First-principles data

Formula & Space group & Case & Theory & Remark & Vacuum work function [eV] & experiment \\
\hline
monoclinic Fe$_{4}$ZnGa & No. 12 & (110)-oriented surface, thickness t = 10.5 Å & BEEF-vdW & - & 4.10 & - \\
Mg$_{2}$YAg & - & (110) slab, thickness ~7 Å, In replacing the outermost Mg atoms & DFT-r2SCAN & - & 3.81 & - \\
tetragonal CaYS$_{2}$ & No. 123 & (110)-oriented surface, thickness t = 5.5 Å & MVS & doubtful & 1.96 & - \\
CaAg$_{2}$In & - & (10$\bar{1}$0) slab, around 8 Å in thickness, indices relative to the ordered structure's axes & DFT-PBEsol & - & 3.46 & - \\
Cr4Ni & Fmmm & (010) surface, 7.7 Å film & optB86b-vdW & - & 4.97 & - \\
Ta & Im-3m & (311) surface, 3.5 Å film & DFT-r2SCAN & - & 4.01 & Ta (Im-3m): work function 4.19 eV (thermionic) \\
cubic BaCaAu$_{2}$ & No. 225 & (110)-oriented surface, thickness t = 8.0 Å & DFT (LDA) & - & 2.19 & - \\
orthorhombic Ti$_{2}$Co$_{3}$Al & No. 65 & (100)-oriented surface, thickness t = 6.2 Å & DFT-PBEsol & - & 4.56 & - \\
tetragonal CrRh$_{3}$ & No. 139 & (100)-oriented surface, thickness t = 7.5 Å & DFT-PBEsol & - & 4.96 & - \\
PtV2Te6 & C2/m & sheet, 1 layer & rVV10 & - & 4.95 & - \\
hexagonal ScPd$_{2}$Ga & No. 194 & (10$\bar{1}$0)-oriented surface, thickness t = 11.1 Å & DFT-r2SCAN & - & 3.73 & - \\
Ca2Pd6Sb & C2/m & (001) surface, 12.1 Å film & DFT-PBEsol & - & 4.67 & - \\
MnFeS2 & P-4m2 & sheet, 1 layer & HSEsol & doubtful & 5.58 & - \\
monoclinic Zr$_{3}$Au$_{2}$Zn$_{4}$ & No. 12 & (001)-oriented surface, thickness t = 21.0 Å & HISS & - & 4.25 & - \\
hexagonal Nb$_{4}$CuGaC$_{2}$ & No. 187 & (11$\bar{2}$0)-oriented surface, thickness t = 6.2 Å & DFT-HSE06 & - & 3.37 & - \\
trigonal ScZr$_{2}$N$_{3}$ & No. 164 & (10$\bar{1}$0)-oriented surface, thickness t = 11.1 Å & r²SCAN+SOC & - & 4.00 & - \\
cubic Sr$_{2}$AgBi & No. 225 & (110)-oriented surface, thickness t = 14.0 Å & TM & - & 2.97 & - \\
tetragonal Sr$_{2}$PdGa$_{10}$ & No. 139 & (101)-oriented surface, thickness t = 12.9 Å & vdW-DF2 & - & 3.86 & - \\
HfRhSi & - & (100) slab, thickness ~13 Å, Nb replacing the outermost Hf atoms & DFT (LDA) & doubtful & 3.46 & - \\
Mg$_{2}$Rh & - & (110) slab, thickness ~11 Å, Ti replacing the outermost Mg atoms & DFT-PBEsol & - & 4.36 & - \\
monoclinic VMo$_{4}$ & No. 12 & (100)-oriented surface, thickness t = 12.6 Å & DFT-HSE06 & - & 4.07 & - \\
orthorhombic Sc$_{3}$Si & No. 62 & (110)-oriented surface, thickness t = 8.2 Å & DFT-r2SCAN & - & 3.29 & - \\
triclinic HfZr$_{4}$N & No. 2 & (110)-oriented surface, thickness t = 7.4 Å & DFT-r2SCAN & - & 3.55 & - \\
WSeTe & C2/m & sheet, 1 layer & r²SCAN+D3(BJ) & - & 4.69 & - \\
monoclinic AgCuO$_{2}$ & No. 14 & (001)-oriented surface, thickness t = 4.8 Å & DFT (LDA) & - & 6.09 & - \\
η-Mn$_{3}$N$_{2}$ & - & (101)-oriented surface, thickness t = 8.2 Å & DFT-PBEsol & not the ground state; doubtful & 4.41 & - \\
Ti2Cu3Al & P63/mmc & (10-10) surface, 4.3 Å film & r²SCAN+D3(BJ) & - & 3.98 & - \\
tetragonal Ni$_{5}$AsTe$_{2}$ & No. 139 & two-dimensional crystal, 2-layer slab & rMS-RPBEl & - & 4.02 & - \\
tetragonal Ti$_{3}$Pt$_{5}$ & No. 123 & (110)-oriented surface, thickness t = 9.3 Å & DFT-r2SCAN & - & 4.62 & - \\
Fe8Ga & I4/mmm & (110) surface, 6.0 Å film & DFT-PBEsol & - & 5.11 & - \\
Cr3Rh4 & C2/m & (001) surface, 11.6 Å film & HSE12 & - & 4.08 & - \\
hexagonal YAu$_{2}$In & No. 194 & (10$\bar{1}$0)-oriented surface, thickness t = 12.2 Å & r²SCAN+SOC & - & 3.70 & - \\